[DFT (LDA)] lead cadmium telluride (Pb₄CdTe₅) (Immm) (remark: doubtful: it includes the strain energy of another functional's geometry): formation energy = -0.32 eV per atom
[DFT-HSE06] platinum nickel sulfide (PtNi₃S₆) (R32) (remark: doubtful: it includes the strain energy of another functional's geometry): energy relative to the R3 order = 2.419 meV/atom
[DFT-HSE06] Mo4IrRhCu2 (P4/mmm), -1.5% biaxial strain in the (001) plane: volume = 13.8 Å³ per atom
[DFT-HSE06] cadmium hafnium tin oxide (Cd₄Hf₃SnO₁₂) (P-1), +1.5% uniaxial strain along [001]: calculated band gap = 3.72 eV